Relaxed structures from a DFT study of interstitial O near the interface of Si2N2O on Si(001)

They can include metastable forms and reference structures, such as a clean host or a free molecule. Learned potentials proposed many of the starting structures, and made any amorphous part.

A periodic cell (H8N50O25Si161), relaxed in r2SCAN:
244
Lattice="11.5491 0 0 0 11.5491 0 -0.0578 0.2343 28.0609" pbc="T T T"
O 7.442 7.298 0.036
N 11.306 0.237 0.185
N 3.493 3.307 0.352
O 0.049 7.629 0.624
Si 6.525 11.47 0.663
Si 9.459 3.894 0.76
Si 5.997 7.57 0.796
Si 1.369 0.336 0.892
Si 5.093 3.68 0.902
Si 10.003 7.747 0.928
Si 1.648 7.76 0.876
Si 9.673 0.101 0.985
Si 2.086 4.005 1.152
Si 1.939 9.821 2.024
Si 5.807 1.794 2.094
Si 9.509 5.81 2.146
Si 5.993 9.597 2.058
Si 5.571 5.691 2.165
Si 9.661 9.678 2.236
Si 9.507 2.045 2.265
Si 1.667 2.075 2.417
Si 1.985 5.959 2.372
Si 3.926 9.735 3.364
Si 3.807 1.901 3.481
Si 7.575 5.774 3.501
Si 11.472 5.791 3.549
Si 0.07 9.691 3.54
Si 7.602 1.976 3.598
Si 7.746 9.625 3.6
Si 11.35 2.027 3.738
Si 3.852 5.901 3.716
Si 3.839 3.853 4.881
Si 7.638 3.905 4.931
Si 7.66 7.694 4.924
Si 11.523 7.751 4.899
Si 3.868 7.884 4.914
Si 3.838 11.573 4.874
Si 7.672 11.581 4.931
Si 11.465 3.954 5.014
Si 11.49 11.579 4.962
Si 5.74 0.056 6.276
Si 1.912 3.888 6.253
Si 5.724 3.911 6.284
Si 9.54 3.931 6.327
Si 9.595 7.738 6.289
Si 1.915 7.776 6.257
Si 5.755 7.797 6.316
Si 1.908 11.592 6.259
Si 9.575 11.581 6.321
Si 1.904 1.978 7.623
Si 5.745 1.993 7.637
Si 1.93 5.818 7.601
Si 5.723 5.833 7.647
Si 1.889 9.688 7.644
Si 9.581 1.986 7.653
Si 9.579 5.832 7.685
Si 5.751 9.717 7.677
Si 9.568 9.666 7.678
Si 3.819 2.013 8.993
Si 7.658 1.997 9.013
Si 11.524 1.992 8.988
Si 0.004 5.796 8.976
Si 3.807 5.813 9.015
Si 7.643 5.829 9.029
Si 3.813 9.71 9.022
Si 11.522 9.684 9.013
Si 7.654 9.715 9.057
Si -0.002 7.717 10.318
Si 3.813 7.75 10.334
Si 3.821 0.121 10.369
Si 7.659 0.114 10.41
Si 11.525 0.088 10.359
Si -0.01 3.893 10.391
Si 3.801 3.898 10.415
Si 7.657 3.896 10.412
Si 7.638 7.759 10.361
Si 9.61 7.727 11.636
Si 9.611 0.104 11.728
Si 1.901 0.163 11.726
Si 5.712 7.725 11.709
Si 1.907 7.758 11.697
Si 5.72 0.128 11.77
Si 1.883 3.899 11.817
Si 5.725 3.879 11.787
Si 9.608 3.892 11.761
Si 9.622 9.654 12.948
Si 1.897 9.743 12.956
Si 5.69 9.678 12.987
Si 5.739 5.814 13.116
Si 1.913 5.872 13.118
Si 9.572 5.859 13.059
Si 9.653 1.983 13.177
Si 1.881 1.998 13.263
Si 5.714 2.011 13.255
Si 7.665 9.546 14.205
Si 3.766 9.706 14.34
Si -0.006 9.831 14.283
Si 11.487 5.995 14.395
Si 7.729 1.944 14.527
Si 3.843 5.806 14.512
Si 7.673 5.78 14.47
Si 3.782 1.991 14.709
Si 11.51 2.047 14.694
Si 7.659 11.373 15.592
Si 3.772 7.812 15.721
Si 7.598 7.754 15.735
Si -0.025 8.004 15.668
Si 7.817 3.894 15.906
Si -0.005 4.195 15.857
Si 3.79 11.45 15.913
Si 11.432 11.504 15.941
Si 3.798 4.008 16.088
Si 9.557 8.232 16.912
Si 5.844 10.701 16.892
Si 1.849 7.881 17.084
Si 5.648 8.185 17.06
Si 5.889 3.678 17.222
Si 9.364 11.133 17.17
Si 9.732 4.429 17.33
Si 1.792 4.653 17.335
Si 1.816 11.126 17.263
O 9.283 1.022 18.006
N 1.684 6.316 18.029
N 1.891 9.463 17.983
N 9.108 9.603 18.056
N 6.075 2.205 18.26
H 10.072 3.36 18.293
O 5.312 7.277 18.429
O 1.485 3.527 18.51
Si 9.773 6.596 18.471
N 1.921 0.686 18.606
N 6.301 4.704 18.616
Si 6.152 0.508 18.72
N 8.266 7.173 19.099
Si 1.712 2.227 19.442
Si 5.495 5.984 19.418
Si 8.843 1.477 19.489
Si 6.631 3.276 19.504
Si 8.313 8.866 19.488
N 11.024 7.066 19.649
N 4.852 11.223 19.593
Si 3.312 0.361 19.705
Si 1.116 6.574 19.683
Si 1.658 9.468 19.69
N 7.491 0.495 19.873
H 7.91 6.688 19.917
O 6.829 9.403 19.94
N 3.358 2.063 19.983
N 8.23 3.033 19.971
N 4.099 5.143 19.994
O 0.088 9.665 20.067
N 2.12 7.924 20.334
O 10.116 1.191 20.451
N 2.52 10.65 20.602
Si 4.104 3.424 20.677
Si 10.858 8.404 20.75
Si 5.512 10.022 20.741
O 5.698 3.133 20.843
N 1.324 5.339 20.793
O 6.28 6.478 20.813
N 0.788 2.523 20.962
N 9.242 8.808 20.953
Si 2.988 5.487 21.234
N 4.749 8.592 21.427
Si 7.474 0.355 21.59
Si 10.825 2.093 21.604
Si 8.406 3.284 21.691
O 10.017 3.517 21.806
Si 1.31 3.943 21.818
Si 3.096 8.14 21.798
N 3.034 3.9 21.882
N 6.007 11.151 21.98
H 7.655 4.454 22.12
Si 5.934 7.45 22.098
O -0.014 8.16 22.215
Si 2.407 10.798 22.274
N 8.69 10.997 22.339
N 8.014 1.786 22.495
N 3.076 6.593 22.504
Si 8.7 9.315 22.491
O 3.587 0.208 22.733
N 7.2 8.462 22.762
O 1.052 11.421 22.849
N 2.601 9.276 22.963
Si 5.117 0.345 23.211
N 10.726 1.437 23.223
Si 9.113 0.728 23.414
N 5.135 2.057 23.367
H 6.009 2.561 23.442
N 5.417 6.349 23.43
N 0.763 4.342 23.477
H 6.845 8.73 23.682
Si 11.148 8.15 23.797
Si 0.777 1.083 23.895
O 8.006 6.022 23.873
N 9.788 9.214 23.905
N 2.142 2.151 23.956
Si 3.804 5.956 23.957
N 10.526 6.625 24.114
Si 3.832 2.606 24.29
N 3.473 4.312 24.439
Si 11.299 5.196 24.511
Si 6.563 5.908 24.569
Si 2.288 9.396 24.634
Si 1.855 3.704 24.678
N 5.42 11.377 24.799
N 0.957 8.28 24.886
H 1.934 10.753 24.949
N 8.511 11.58 24.92
Si 9.166 6.101 24.997
N 9.864 4.476 25.135
H 5.283 10.419 25.091
O 6.544 4.405 25.18
Si 9.195 10.044 25.29
N 3.281 6.79 25.36
O 0.531 0.675 25.45
O 3.606 9.298 25.65
O 6.491 7.009 25.773
N 0.709 5.602 25.946
Si 1.609 7.024 25.899
N 4.089 2.06 25.954
O 8.089 9.097 26.037
Si 5.395 0.973 26.069
N 6.839 1.953 26.164
N 9.778 1.77 26.34
N 1.591 3.255 26.345
O 10.362 10.496 26.342
Si 8.243 0.997 26.373
Si 9.752 3.469 26.49
Si 7.869 7.543 26.515
Si 10.951 0.484 26.56
Si 6.857 3.623 26.59
Si 3.721 7.948 26.562
Si 2.909 2.43 27.132
Si 0.786 4.446 27.294
N 8.34 3.913 27.387
N 2.219 7.701 27.375
O 5.748 4.243 27.55
O 5.422 11.649 27.455
H 9.536 7.986 27.554
O 4.882 8.068 27.641
O 2.373 1.009 27.771
N 10.772 4.011 27.753
N 8.124 0.287 27.999

A periodic cell (H16N100O51Si322), relaxed in HSE06:
489
Lattice="11.5491 11.5491 0 -11.5491 11.5491 0 -0.0578 0.2343 28.0609" pbc="T T T"
O -4.15 7.458 0.101
O 7.263 7.475 0.094
N -0.223 11.777 0.167
N 11.318 11.757 0.185
N -8.046 14.868 0.368
N 3.511 14.862 0.366
O -0.003 19.209 0.621
Si -2.049 3.927 0.727
Si -5.001 11.497 0.673
Si 6.533 11.5 0.685
Si -2.061 15.462 0.728
Si -5.615 7.634 0.851
Si 5.828 7.634 0.884
Si 1.349 7.758 0.909
Si -10.173 11.88 0.899
Si 1.378 11.877 0.894
Si -6.453 15.237 0.941
Si 5.102 15.24 0.937
Si 1.598 19.307 0.866
Si -1.081 7.813 1.018
Si -1.845 11.653 0.981
Si 9.687 11.674 0.998
Si -1.569 19.417 1.024
Si 2.08 4.017 1.141
Si 2.092 15.555 1.145
Si -9.618 9.82 2.035
Si 1.886 9.802 2.041
Si -1.934 5.876 2.097
Si -5.572 9.648 2.095
Si 5.937 9.657 2.111
Si -5.737 13.355 2.125
Si 5.812 13.361 2.13
Si -2.057 17.398 2.123
Si 5.543 5.706 2.206
Si 5.584 17.266 2.186
Si -2.025 2.086 2.257
Si -1.794 9.687 2.263
Si -2.02 13.612 2.254
Si 1.668 2.087 2.414
Si 1.905 5.975 2.369
Si 9.677 9.758 2.35
Si 1.673 13.627 2.415
Si 1.967 17.514 2.366
Si -7.635 9.764 3.387
Si 3.88 9.764 3.388
Si -3.913 5.819 3.455
Si -7.749 13.463 3.491
Si 3.803 13.465 3.496
Si -3.98 17.339 3.503
Si -0.095 17.366 3.543
Si -0.086 5.774 3.606
Si -3.762 9.625 3.579
Si 7.72 9.656 3.636
Si 0.089 9.753 3.623
Si -3.923 13.54 3.6
Si 7.624 13.549 3.605
Si 0.096 21.281 3.6
Si -0.192 2.046 3.746
Si 3.795 5.927 3.709
Si -0.19 13.598 3.744
Si 3.842 17.47 3.713
Si -3.885 3.946 4.908
Si 3.818 3.876 4.879
Si -3.873 7.709 4.919
Si 7.656 7.707 4.934
Si -0.023 7.768 4.921
Si -7.685 7.9 4.92
Si 3.851 7.901 4.924
Si -7.72 11.596 4.895
Si -3.854 11.585 4.919
Si 3.815 11.598 4.898
Si 3.836 15.425 4.882
Si -3.908 15.469 4.933
Si -0.026 19.315 4.911
Si -0.042 11.632 5.018
Si 7.666 11.612 4.954
Si 11.509 11.617 4.998
Si -0.084 15.53 5.011
Si -0.079 3.947 5.058
Si -2.013 3.94 6.344
Si 1.918 3.893 6.281
Si -5.785 7.807 6.306
Si -1.951 7.753 6.301
Si 1.912 7.79 6.28
Si 5.748 7.805 6.317
Si -9.633 11.62 6.294
Si -5.795 11.615 6.264
Si -1.975 11.601 6.339
Si 1.914 11.628 6.304
Si 5.73 11.628 6.285
Si 9.577 11.597 6.334
Si -5.831 15.477 6.273
Si -2.007 15.496 6.33
Si 1.911 15.457 6.256
Si 5.74 15.487 6.264
Si -1.956 19.302 6.296
Si 1.915 19.336 6.268
Si 1.931 5.829 7.617
Si 5.721 5.841 7.649
Si -5.801 13.554 7.627
Si 1.908 13.561 7.647
Si 5.747 13.57 7.633
Si 1.932 17.38 7.61
Si 5.729 17.395 7.643
Si 1.913 1.994 7.656
Si -1.968 5.845 7.695
Si -5.792 9.728 7.669
Si -1.978 9.68 7.688
Si 1.889 9.704 7.662
Si 5.749 9.73 7.676
Si 9.57 9.678 7.684
Si 9.578 13.545 7.668
Si -1.969 13.554 7.663
Si -1.969 17.394 7.689
Si 1.89 21.248 7.653
Si -0.026 2.002 9
Si -3.905 5.837 9.031
Si 0.004 5.802 8.986
Si 3.811 5.82 9.023
Si -7.729 9.718 9.019
Si -0.028 9.694 9.024
Si 3.817 9.721 9.027
Si -7.715 13.569 9.003
Si -3.894 13.561 9.014
Si -0.026 13.555 8.998
Si 3.829 13.586 9
Si 7.654 13.555 9.019
Si -3.906 17.385 9.029
Si 0.004 17.353 8.981
Si 3.814 17.371 9.014
Si -0.027 21.241 9.019
Si -3.896 9.725 9.057
Si 7.651 9.723 9.056
Si 0.001 7.724 10.323
Si 3.818 7.759 10.336
Si 0 19.273 10.321
Si 3.819 19.308 10.331
Si -0.024 0.093 10.364
Si -0.01 3.901 10.401
Si -3.908 7.768 10.361
Si 7.64 7.767 10.359
Si -0.023 11.647 10.364
Si -7.721 11.673 10.371
Si -3.891 11.673 10.407
Si 3.827 11.684 10.367
Si 7.656 11.668 10.411
Si -7.741 15.454 10.421
Si -3.892 15.455 10.415
Si -0.011 15.453 10.399
Si 3.807 15.463 10.423
Si 7.658 15.453 10.415
Si -1.938 7.73 11.636
Si -1.939 19.278 11.635
Si -5.834 7.731 11.705
Si 5.716 7.731 11.708
Si 1.912 7.761 11.696
Si -9.644 11.713 11.724
Si -1.939 11.658 11.727
Si 1.906 11.717 11.724
Si 9.61 11.654 11.727
Si 1.912 19.309 11.693
Si -1.941 3.895 11.764
Si 1.888 3.899 11.818
Si -5.825 11.681 11.77
Si 5.721 11.681 11.771
Si -5.821 15.434 11.79
Si -1.942 15.445 11.764
Si 5.729 15.434 11.79
Si 1.886 15.453 11.819
Si -1.923 9.658 12.945
Si -1.926 21.204 12.947
Si -9.647 9.742 12.953
Si -5.855 9.68 12.985
Si 1.904 9.745 12.953
Si 5.692 9.681 12.988
Si -1.976 5.862 13.058
Si 1.918 5.874 13.115
Si -5.807 17.37 13.112
Si -1.977 17.411 13.058
Si 1.917 17.425 13.116
Si 5.742 17.37 13.11
Si -1.895 1.981 13.176
Si -1.896 13.533 13.178
Si -9.665 13.544 13.262
Si 1.884 13.548 13.263
Si -5.833 13.562 13.252
Si 5.716 13.562 13.253
Si -3.881 9.547 14.199
Si 7.666 9.545 14.203
Si -7.778 9.699 14.333
Si 3.77 9.699 14.339
Si 0 9.829 14.277
Si -0.003 21.375 14.277
Si -0.058 5.994 14.388
Si -0.059 17.544 14.39
Si -3.878 5.781 14.46
Si 3.849 5.803 14.506
Si -3.82 13.493 14.523
Si 7.73 13.488 14.521
Si -3.877 17.332 14.463
Si 3.849 17.352 14.506
Si -0.037 2.04 14.689
Si -7.762 13.534 14.704
Si 3.786 13.534 14.706
Si -0.036 13.591 14.69
Si -3.889 11.37 15.588
Si 7.659 11.368 15.592
Si -3.945 7.755 15.723
Si 3.776 7.805 15.719
Si -0.018 8.002 15.663
Si -3.948 19.302 15.73
Si 3.775 19.356 15.715
Si -0.024 19.55 15.666
Si 0 4.191 15.845
Si 0 15.741 15.849
Si -3.736 3.893 15.89
Si -7.752 11.439 15.904
Si 3.796 11.439 15.91
Si -0.107 11.495 15.941
Si -3.737 15.446 15.895
Si -0.11 23.042 15.938
Si 3.807 4.003 16.079
Si 3.808 15.551 16.08
Si -1.991 8.23 16.901
Si -5.702 10.688 16.889
Si 5.845 10.685 16.893
Si -1.994 19.776 16.911
Si -5.893 8.175 17.048
Si 1.855 7.865 17.082
Si 5.654 8.173 17.057
Si 1.851 19.415 17.078
Si -2.179 11.126 17.157
Si 9.368 11.119 17.163
Si -5.654 15.217 17.225
Si 5.899 15.207 17.222
Si -1.822 4.431 17.303
Si 1.801 4.641 17.321
Si -9.719 11.103 17.254
Si 1.831 11.102 17.264
Si -1.821 15.982 17.31
Si 1.801 16.188 17.323
N 1.691 6.3 18.023
N 1.912 9.443 17.982
N -2.441 9.596 18.037
N 9.104 9.593 18.048
O 9.293 12.549 18.007
O -2.257 12.555 18.002
N 1.685 17.851 18.02
N 1.903 20.995 17.975
H -1.504 3.36 18.269
N -5.457 13.742 18.255
N 6.091 13.734 18.258
H -1.499 14.909 18.271
O -6.218 7.248 18.404
O 5.327 7.255 18.42
O 1.496 3.497 18.478
Si -1.773 6.59 18.451
O 1.503 15.042 18.48
Si -1.775 18.14 18.465
N -9.605 12.208 18.597
N 1.94 12.202 18.613
N -5.243 16.235 18.622
N 6.319 16.228 18.613
Si -5.386 12.046 18.72
Si 6.161 12.038 18.726
N -3.279 7.167 19.078
N -3.281 18.713 19.092
Si 1.735 2.205 19.414
Si 5.504 5.972 19.421
Si 1.736 13.754 19.425
Si 5.509 17.514 19.402
Si -3.237 8.86 19.464
Si 8.312 8.856 19.48
Si -2.695 13.01 19.483
Si 8.854 12.998 19.489
Si -4.904 14.806 19.502
Si 6.65 14.802 19.499
N -0.521 7.04 19.634
N -6.682 11.216 19.597
N 4.865 11.208 19.605
N -0.523 18.595 19.646
Si 1.123 6.549 19.678
Si 1.67 9.446 19.687
Si -8.225 11.893 19.702
Si 3.323 11.885 19.712
Si 1.119 18.105 19.674
Si 1.663 21.003 19.679
H -3.641 6.686 19.895
O -4.719 9.4 19.917
O 6.827 9.389 19.936
N -4.047 12.033 19.872
N 7.5 12.024 19.877
H -3.641 18.233 19.91
N 4.112 5.129 19.998
O 0.095 9.646 20.032
N -8.173 13.6 19.958
N 3.377 13.592 19.968
N -3.302 14.567 19.962
N 8.251 14.557 19.961
N 4.115 16.669 19.971
O 0.091 21.198 20.04
N 2.117 7.9 20.337
N 2.116 19.456 20.325
O -1.42 12.725 20.44
O 10.126 12.71 20.448
N -9.017 10.628 20.597
N 2.538 10.617 20.612
Si -0.695 8.394 20.711
Si -6.022 10.019 20.74
Si -7.427 14.96 20.658
Si 4.126 14.957 20.652
Si -0.691 19.946 20.731
N 1.348 5.306 20.78
O -5.276 6.467 20.805
Si 5.522 10.01 20.753
O -5.836 14.663 20.838
O 5.717 14.666 20.836
N 1.348 16.861 20.772
O -5.28 18.021 20.826
N 0.812 2.482 20.929
N -2.31 8.8 20.928
N 0.813 14.046 20.939
N -2.308 20.345 20.943
Si 3.003 5.468 21.243
Si 3.008 17.018 21.212
N -6.802 8.591 21.413
N 4.738 8.589 21.44
Si -0.697 2.058 21.59
Si -4.049 11.888 21.587
Si 7.498 11.881 21.593
Si -0.7 13.621 21.587
Si -3.108 3.254 21.675
Si -3.111 14.811 21.677
O -1.499 3.483 21.782
Si 1.347 3.89 21.782
Si 3.085 8.126 21.805
O -1.502 15.045 21.782
Si 1.348 15.457 21.791
Si 3.098 19.678 21.78
N 3.063 3.872 21.875
N 3.066 15.431 21.863
N -5.518 11.142 21.984
N 6.03 11.133 21.993
H -3.848 4.427 22.117
Si -5.627 7.444 22.083
Si 5.915 7.444 22.108
H -3.854 15.982 22.122
O -0.034 8.17 22.179
O -0.024 19.735 22.201
Si -9.12 10.776 22.271
Si 2.426 10.77 22.286
N -2.834 10.978 22.338
N 8.711 10.972 22.347
N 3.073 6.577 22.514
Si -2.857 9.294 22.47
Si 8.695 9.289 22.486
N -3.503 13.318 22.483
N 8.046 13.313 22.484
N 3.095 18.127 22.479
N -4.37 8.47 22.724
N 7.183 8.46 22.747
O -7.931 11.721 22.726
O -10.463 11.418 22.845
O 1.084 11.436 22.833
O 3.618 11.705 22.754
N -8.949 9.249 22.958
N 2.578 9.245 22.984
N -0.791 1.412 23.211
Si -6.411 11.879 23.219
Si 5.141 11.862 23.232
N -0.793 12.972 23.206
N 0.803 4.242 23.427
N -6.138 6.374 23.44
Si -2.405 12.267 23.402
Si 9.143 12.263 23.408
N -6.388 13.589 23.387
N 5.169 13.572 23.387
H -5.515 14.095 23.416
H 6.043 14.076 23.409
N 0.815 15.836 23.443
N 5.391 6.378 23.469
H -4.761 8.809 23.602
H 6.814 8.773 23.644
Si -0.459 8.057 23.738
Si -0.427 19.643 23.771
Si 0.811 1.07 23.899
O -3.587 6.042 23.859
N -1.016 6.481 23.94
N -1.813 9.122 23.906
Si 0.814 12.64 23.883
Si 3.805 17.504 23.946
O -3.588 17.596 23.892
N -1.802 20.69 23.924
Si 3.78 5.97 23.993
N -9.359 13.668 23.976
N 2.192 13.687 23.953
N -1.002 18.076 23.991
Si 3.869 14.146 24.294
Si -7.687 14.151 24.307
N 3.485 4.313 24.445
Si -0.233 5.08 24.412
N 3.507 15.856 24.425
Si -0.205 16.679 24.452
Si -5.006 5.973 24.604
Si 2.17 9.343 24.638
Si -5.016 17.513 24.623
Si 2.249 20.903 24.621
Si 1.881 3.681 24.681
Si 1.898 15.24 24.673
Si -2.334 5.926 24.827
N 0.866 8.193 24.837
N -6.127 11.365 24.814
N 5.422 11.356 24.83
H -9.694 10.697 24.94
H 1.724 10.672 24.931
N -3.009 11.578 24.906
N 8.528 11.586 24.911
Si -2.328 17.506 24.858
N 0.927 19.775 24.858
N -1.671 4.34 25.025
N -1.644 15.926 25.047
H -6.355 10.428 25.119
H 5.236 10.413 25.141
Si -2.33 10.041 25.273
Si 9.183 10.041 25.282
O -5.004 16.02 25.251
O 6.555 16.038 25.252
N 3.203 6.792 25.405
O -11.007 12.212 25.45
O 0.567 12.269 25.445
N 3.269 18.336 25.351
O -7.995 9.289 25.661
O 3.418 9.303 25.745
N 0.698 5.493 25.848
O -5.086 7.133 25.751
O 6.422 7.108 25.778
Si 1.504 6.965 25.862
N 0.729 17.098 25.887
Si 1.592 18.542 25.875
N -7.422 13.622 25.974
N 4.119 13.62 25.963
O -3.444 9.193 26.112
O 8.011 9.197 26.052
Si -6.123 12.53 26.067
Si 5.42 12.533 26.073
N -4.678 13.507 26.145
O -2.619 6.68 26.235
N 6.864 13.514 26.151
N 1.629 3.218 26.345
O -1.124 10.496 26.274
N -1.746 13.299 26.33
N 1.635 14.795 26.339
O -2.65 18.249 26.267
O -1.183 22.026 26.319
Si -3.281 12.538 26.371
Si 8.257 12.538 26.38
N 9.797 13.286 26.351
Si -1.782 3.431 26.461
Si -0.568 12.032 26.54
Si -1.771 14.993 26.462
Si -3.824 7.708 26.598
Si 10.962 12.004 26.558
Si -4.667 15.169 26.612
Si 6.883 15.179 26.612
Si -3.874 19.268 26.612
Si 3.677 19.49 26.573
Si 3.515 7.951 26.653
Si 2.939 13.977 27.145
Si -8.608 13.971 27.152
Si 0.803 4.406 27.257
Si 0.81 15.979 27.267
N -3.171 3.886 27.376
N 1.954 7.655 27.386
N -3.169 15.428 27.371
N 2.168 19.219 27.364
O -6.093 11.671 27.461
O 5.444 11.681 27.471
O -5.747 15.765 27.615
O 5.796 15.775 27.605
N -0.758 3.996 27.705
O -6.727 8.06 27.673
H -1.537 8.179 27.666
N -0.755 15.56 27.715
O 4.649 8.037 27.762
O -9.148 12.555 27.797
O 2.398 12.562 27.791
H -2.177 19.986 27.777
N -3.402 11.846 28.006
N 8.131 11.847 28.017
